formula  case  functional  remark  core-level Hf 4f7/2 binding-energy shift (relative to the substrate's own line) [eV]
hydroxylated (001) face of monoclinic-phase HfO2 bearing 7.6 bridging OH groups per square nanometer  surface Hf atom (bonded to 6 O, and to N of the adsorbate; 1.1 Å below the adsorbate-free surface's top heavy atom) beside intact adsorbed HNMe2, at a coverage of 0.95/nm²  HSE06 ΔSCF on r2SCAN+rVV10 geometries  its lab check passed, but had no case like this; less sure for a transition metal in a compound  -0.02